Computed values

The etch step (*N)3Si(NH2) + HCl(g) → (*N)2SiCl(NH2) + *NH (HCl breaking the Si-N back bond) on β-Si3N4(10-10) with 4.5 NH2 and 4.5 NH per nm² (1.32 nm² cell) was studied in r²SCAN+rVV10 (remark: the saddle covers only a later part of the step; charges from the smooth valence density), where its Σq_Bader (gas-derived atoms, TS) equals -0.25 e.